Computed values

[MS2] cubic TiSrO3: calculated lowest direct bandgap = 2.666 eV [experiment: smallest direct gap 3.74 eV (photoelectrolysis quantum efficiency)]
[B3LYP] anatase TiO2 in I41/amd, +2% biaxial strain in the (001) plane: calculated lowest direct bandgap = 4.139 eV [experiment: unstrained TiO2 (anatase, I41/amd): smallest direct gap 3.5 eV]
[AM05] monoclinic GeSi2O6 in C2, +1.5% [010]/[100] shear strain: calculated lowest direct bandgap = 4.901 eV
[GW (G₀W₀@PBE)] hexagonal GaScO3 in P63/mmc, +2.4% equibiaxial strain in (11-20): calculated lowest direct bandgap = 4.486 eV
[PBE0@PBE] HfSi5N8 in R-3m, on the lattice of GeSi5N8: calculated lowest direct bandgap = 3.874 eV
[HSE06] monoclinic ordered Hg0.375Zn0.625Se in Pm, +2% equibiaxial strain in (001): calculated lowest direct bandgap = 0.879 eV
[PBEsol] CaTlInN2 in Cm: calculated lowest direct bandgap = 0.312 eV
[GW (G₀W₀@PBE)] nantokite (CuCl), [110] axis strained uniaxially by +1.5%: calculated lowest direct bandgap = 1.430 eV [experiment: unstrained CuCl (γ, F-43m): band gap 3.39 eV]